We ran DFT-PBEsol on Ti8Ir (space group I4/mmm) (at 12 GPa) and found that its average DOS within approximately ±0.2 eV of the Fermi level is 1.556 states/eV per atom.
We ran PET-OMat-S (machine-learned potential) on LuAu2 (space group P6/mmm) (+2.4% strain applied along the [0001] axis) and found that its E(ε) − E(0) is 3.239 meV per atom and its σ (uniaxial, tension positive) is 2.009 GPa.
When LiICl2 (space group P6_3/mmc) is calculated with SOGGA11, the volume per atom is 32.1 Å³ per atom.
We ran hybrid DFT (HSE06) on Au3Ag4Ni2In3 (space group P3m1) and found that its volume per atom is 17.8 Å³ per atom.
When CrSI (space group Pmmn) is calculated with v2-sregTM, the largest single-site spin moment (m_max) is 2.927 μ_B.
We ran PET-OMAD-S+D3(BJ) (machine-learned potential) on In2GaAlP4 (space group R3m) and found that its formation energy is -0.27 eV/atom.
We ran DFT-PBEsol on Al2Se3S2 (space group Cm) and found that its average electron effective mass is 0.61 m0.
We ran DFT-PBEsol on Pb2GeO4 (space group P2_1/c) and found that its volume per atom is 15.8 Å³ per atom.